formula; case; theory; remark; result
hydroxylated m-HfO2(001) with 7.6 bridging OH/nm²; band of the symmetric Mo-O stretch of O bonded to two Hf and Mo (one mode per cell) at the reacting site after the step O-H* + O-MoO2Cl* → (O)2MoO2* + HCl (earlier: MoO2Cl2 binds at O-H and loses Cl as HCl), cell area 1.1 nm²; DFT-PBEsol; "not checked against measurements; the product may have lower forms"; absolute IR intensity A per cell (E-field perpendicular to the surface) 28 km/mol
OH-terminated α-cristobalite SiO2(101) with 4.9 single Si-OH groups per nm²; band of the O-H stretch of OH bonded to Si (one mode per cell) at the reacting site after the step O-SiMe3* + AlCl3 → O-AlCl2* + SiMe3Cl (earlier: SiMe3(NMe2) binds at O-H and loses NMe2 as HNMe2), cell area 1.6 nm²; r²SCAN+rVV10; "not checked against measurements; the product may have lower forms"; absolute IR intensity A per cell (E-field perpendicular to the surface) 9.2 km/mol
4H-SiC(0001), with one OH on each top Si atom; band of the O-H stretch of weakly hydrogen-bonded OH bonded to Hf and Si (one mode per cell) at the reacting site after the step O-H* + HfCl4 → O-HfCl3* + HCl, 1.0 nm² cell; DFT-PBEsol; "not checked against measurements; an idealized termination; the product may have lower forms; rough, from few k-points"; in-plane IR intensity per cell (x + y) 450 km/mol
β-Si3N4(0001) with 6.0 NH2/nm² and 6.0 NH/nm²; "band of the scissor of NH2 bonded to Si (6 modes per cell) at the reacting site before the step N-MoF5* + NH3 → N-MoF4(NH2)* + HF (earlier: MoF6 binds at N-H and loses F as HF; one surface proton had also moved), cell area 1.5 nm²"; DFT-PBEsol; "not checked against measurements; rough, from few k-points"; in-plane IR intensity per cell (x + y) 44 km/mol
bixbyite Y2O3(111) hydroxylated to 3.1 bridging OH groups per nm²; band of the antisymmetric deformation of CH3 bonded to Si (6 modes per cell) at the reacting site after the step O-H* + SiMe3(NMe2) → O-SiMe3* + HNMe2, cell area 1.9 nm²; DFT-PBEsol; "not checked against measurements; the product may have lower forms; rough, from few k-points"; in-plane IR intensity per cell (x + y) 9.8 km/mol
Si(001)-2×1 with adsorbed H on all spectator sites; band of the antisymmetric deformation of GeH3 bonded to Ge (2 modes per cell) at the reacting site after the step GeH4(g) → GeH3* + H* (at the two atoms of one dimer (bare Ge and bare Ge)), cell area 2.4 nm²; r²SCAN+rVV10; "not checked against measurements; the product may have lower forms"; absolute IR intensity A per cell (E-field perpendicular to the surface) 2.5 km/mol
bare (0001)-oriented Ru; "band of the symmetric stretch of H bonded to Ru and Si (mixed with the antisymmetric stretch of H bonded to Ru and Si; 2 modes per cell) at the reacting site before the step SiH3* → SiH2* + H* (earlier: SiH4 dissociates at its bond to H), cell area 1.0 nm²"; DFT-PBEsol; "not checked against measurements; other bonds also changed, which the equation doesn't show"; absolute IR intensity A per cell (E-field perpendicular to the surface) 9.1 km/mol
amorphous InGaZnO4 with 6.9 OH per nm²; band of the umbrella of CH3 bonded to C (one mode per cell) at the reacting site before the step O-H* + O-ZnEt* → (O)2Zn* + C2H6 (earlier: ZnEt2 binds at O-H and loses Et as C2H6), 1.2 nm² cell; DFT-PBEsol; "not checked against measurements; one small patch, and a learned potential made the glass; rough, from few k-points"; in-plane IR intensity per cell (x + y) 0.4 km/mol
(0001)-oriented hexagonal La2O3 with a hydroxylated surface (OH coverage: 10.0 nm⁻²); "band of the bend of OH bonded to two La (mixed with the bend of OH bonded to three La; the 2nd highest in wavenumber of 3 such; one mode per cell) at the reacting site before the step O-H* + HfCl4 → O-HfCl3* + HCl, cell area 1.2 nm²"; DFT-PBEsol; "not checked against measurements; one of several forms of this termination; rough, from few k-points"; in-plane IR intensity per cell (x + y) 200 km/mol
bare (110)-oriented Mo; band of the umbrella of CH3 bonded to C (one mode per cell) at the reacting site after the step Pt(MeCp)Me3 → Pt(MeCp)Me2* + Me*, cell area 1.1 nm²; rev-vdW-DF2; "not checked against measurements; other bonds also changed, which the equation doesn't show; the product may have lower forms"; absolute IR intensity A per cell (E-field perpendicular to the surface) 0.3 km/mol
AlN(10-10) with NH2 and H coadsorbed one per site on all first-layer Al and N atoms respectively; band of the N-H stretch of hydrogen-bonded NH2 bonded to Al (one mode per cell) at the reacting site before the step N-H* + N-Hf(NH2)3* → (N)2Hf(NH2)2* + NH3 (earlier: HfCl4 binds at N-H and loses Cl as HCl, then NH3 replaces the grafted group's Cl with NH2, releasing HCl (three times)), cell area 0.9 nm²; DFT-PBEsol; "not checked against measurements; another conformer than in r2SCAN+rVV10; rough, from few k-points"; in-plane IR intensity per cell (x + y) 490 km/mol
bare Ge(100), with buckled dimers (p(2×2)); "band of the rock of CH2 bonded to C and N (mixed with the rock of CH3 bonded to C; N-C stretch of CH3 bonded to N; the higher in wavenumber of 2 such; one mode per cell) at the reacting site after the step Hf(NEtMe)4 → Hf(NEtMe)3* + NEtMe*, 1.3 nm² cell"; r²SCAN+rVV10; "not checked against measurements; the product may have lower forms"; absolute IR intensity A per cell (E-field perpendicular to the surface) 0.5 km/mol